Simulation summary

We ran RPBE//r2SCAN+rVV10 on the etch step (*Si)GeF3 + H(g) → *Si• + GeHF3(g) (H• breaking the last Ge-Si back bond, from the Ge side; once the site has reacted with 2 F2) on Si0.5Ge0.5(100)-(2×1), with one F on each dimer atom (initial first coordination shell of one Ge: F at 1.70, 1.74, 1.75 Å and Si at 2.38 Å, in-plane cell area 1.22 nm²) (remark: not checked against measurements; one random arrangement of the alloy) and found that its adsorption energy before reaction (negative if bound) is 0.03 eV and its reaction energy (from the separated reactants to the separated products) is -2.29 eV.